Calculated properties

SCAN gives a two-dimensional structure of SnSe$_2$ (tin selenide) (under an in-plane biaxial strain of +3%) an EA of 5.41 eV.